Simulation summary

SnS (tin monosulfide) (space group Pm$\bar{3}$m, #221) was studied in HSE06, where its DOS near E$_{F}$ (about ±0.2 eV) equals 0.402 states/eV per atom and its average electron speed at the Fermi level equals 6.313 10⁵ m/s. BaSr2MgTe4 (space group P-1) was studied in SevenNet-l3i5 (machine-learned potential), where its E$_{f}$ equals -1.49 eV atom⁻¹. Within LDA, PbCuF$_{6}$ (space group P3, #143) (remark: doubtful: it includes the strain energy of another functional's geometry) is found to have an E$_{f}$ of -1.97 eV atom⁻¹. Within PBEsol, Al$_{3}$B$_{3}$Sb$_{4}$As$_{2}$ (space group P3m1, #156) is found to have a DOS near E$_{F}$ (about ±0.4 eV) of 0.147 states/eV per atom, a shear modulus (VRH average) of 38.21 GPa, a VRH-averaged elastic modulus E of 97.47 GPa, an elastic stiffness c11 of 120.3 GPa, an elastic stiffness c12 of 35.08 GPa and an elastic stiffness c13 of 44.15 GPa. Within PBEsol, Ni$_{9}$Co$_{2}$Pt (space group P4/mmm, #123) (at p = 4 GPa) is found to have a magnetic moment per atom of 0.77 μ_B/atom. Within PBEsol, InRuO$_{4}$ (space group P2$_{1}$/c, #14) is found to have a DOS near E$_{F}$ (about ±0.4 eV) of 0.609 states/eV per atom, a spin polarisation in the vicinity of the Fermi level of -5.59 % and a max. atomic spin moment m$_{s}$ of 0.593 Bohr magnetons. Within HLE17, CsAlS2 (space group C2/c) (-1.5% uniaxial strain along [010]) (remark: doubtful) is found to have a direction-averaged hole mass m$_{h}$ (harmonic mean) of 3.101 m₀. Within PBEsol, Pd$_{5}$MoSi$_{4}$ (space group P4/mmm, #123) is found to have an E$_{f}$ of -0.29 eV atom⁻¹. BiSF (space group P3m1, #156) was studied in mBJ, where its direction-averaged hole mass m$_{h}$ (harmonic mean) equals 1.219 m₀ and its median optical transition energy equals 5.454 eV. Ba$_{2}$OTe (space group P4/nmm, #129) was studied in HSE06, where its photon energy at which the absorption coefficient reaches 10 μm⁻¹ equals 3.664 eV, its R(589 nm) equals 15.35 %, its n at 589 nm equals 2.288, its 589 nm extinction coefficient equals 0.000, its n at 193 nm equals 1.869 and its 193 nm extinction coefficient equals 1.368. Within r²SCAN, GaKGeO$_{4}$ (space group C2, #5) is found to have an E$_{f}$ of -1.99 eV atom⁻¹. ordered PbS$_{0.5}$Te$_{0.5}$ (space group P4/mmm, #123) was studied in r²SCAN, where its E$_{f}$ equals -0.52 eV atom⁻¹.